First-principles data

SiOC(CF$_{3}$)(CHC(CF$_{3}$)(O)) adsorbed on the Rh(111) surface
functional: rev-vdW-DF2
d(O_ads–Rh_surf), shortest: 2.19 Å
d(C_ads–Rh_surf), shortest: 2.08 Å
d(Si_ads–Rh_surf), shortest: 2.25 Å
r$_{max}$(O–C), adsorbate-internal bonds: 1.41 Å
longest carbon-carbon bond length in the adsorbate: 1.53 Å
intramolecular O–Si bond length of the adsorbed species: 1.68 Å